First-principles data

## Ni2Al3 [P-3m1], Re migration by the vacancy mechanism, on Al's site, paired with a vacancy of Al
PBEsol on r2SCAN geometries results
remark: not checked against measurements; the host rearranges differently round the pair and the lone vacancy; in the lowest pair an atom of Ni has filled the Al vacancy and left its own site empty
solute-vacancy binding energy (positive if they attract): 0.48 eV